At the r2SCANh level, Li4Br3Cl (I-42m) shows a calculated E_g (direct) of 6.42 eV, a mass per unit volume of 2.64 g/cm³ and a formation energy ΔE_cp relative to the most competing phases of 6 meV atom⁻¹.
According to r²SCAN, Cs3 Li1 Pb4 (P4̄m2, No. 115) has a calculated E_g (direct) of 0.57 eV.